r²SCAN run on cubic zinc sulfide, interstitial K atom finished: Bader charge on K for defect charge state q = +1 = 0.66 e